First-principles data

Within DFT-PBEsol, tetragonal Al₄Pd₅Mg (P4/mmm, No. 123) (remark: without LO-TO splitting) is found to have an ω_max(Γ) of 321 cm⁻¹. In6NP4As (P3m1) (at 2 GPa) was studied in PET-OMat-S (machine-learned potential) (remark: without LO-TO splitting), where its ω_max(Γ) equals 484 cm⁻¹.